r²SCAN with semicore states run on a-InGaZnO4 at a low density of 5.53 g/cm³, O atom (bonded to 2 In and 1 Ga at 1.85 to 2.12 Å), melt-quench model no. 1, without defects (remark: such values missed their lab check; a learned potential made the glass) finished: oxygen-17 quadrupolar coupling C_Q = 6.45 MHz